First-principles data

Formula & Space group & Method & Result \\
\hline
Tl2ZnSnS4 & I-42m & r2SCAN+rVV10 shifted to the HSE06 gap & ordinary refractive index at 589 nm 2.94; RI at 589 nm (along c) 3.15 \\
NaCuMnCl5 & C2/c, No. 15 & r2SCAN+U+rVV10 & volume per atom 24.9 Å³ per atom \\
Sc2PdCu2 & I4/mmm, No. 139 & r2SCAN & enthalpy of formation -0.50 eV per atom \\
Ba2CoN2 & C2/m & r2SCAN & ΔE to next VB (same spin) 0.38 eV \\
LaAg2MnCl8 & P-1, No. 2 & HSE06 & computed Eg 1.51 eV \\
KBiPo2 & R-3m & r2SCAN+rVV10 & Po 6p electron count per atom (filled states) 4.6; VBM-referenced center of mass of the occupied Po 6p partial DOS -1.30 eV \\
SrPd12B6 & R-3m, No. 166 & r2SCAN & color coordinate L* 77; CIELAB a* -1; CIELAB b* 2; C*ab 3 \\
Ba2CdNpS5 & Cmc2_1, No. 36 & r2SCAN+rVV10 & Ba 5p electron count per atom (filled states) 6.0; VBM-referenced center of mass of the occupied Ba 5p partial DOS -12.00 eV; Cd 4d electron count per atom (filled states) 10; VBM-referenced center of mass of the occupied Cd 4d partial DOS -7.80 eV; Np 6d electron count per atom (filled states) 2.3; Np 5f electron count per atom (filled states) 3.9 \\
Ag2ZnNiF6 & P-1 & r2SCAN+U & average Bader charge of Ag 0.80 e; average Bader charge of Zn 1.53 e; average Bader charge of Ni 1.50 e; average Bader charge of F -0.77 e \\
Sc3Ru2Au & P4/mmm, No. 123 & r2SCAN & bulk modulus B0 139 GPa \\
Rh2PtGa2 & P-3m1 & r2SCAN & volume per atom 15.2 Å³ per atom \\
CoSb2O4 & P4_2/m, No. 84 & r2SCAN+U & rate of change of the band gap with pressure -88.7 meV/GPa; computed ∂Eg/∂(ln V) 5.11 eV; computed volume deformation potential of the minimum direct band gap 3.75 eV; d ln M/d ln V 0.01; inverse volume compressibility 57.6 GPa \\